Calculated properties

When the (101) surface of orthorhombic GeF2 in P212121 is calculated with r2SCAN+rVV10, the specific surface energy is 0.21 J m⁻².